Simulation summary

BaCu₂CrS₄ in I222 by r2SCAN → energy above the convex hull 123 meV/atom, cohesive energy 4.11 eV per atom, volumetric mass density 4.09 g/cm^3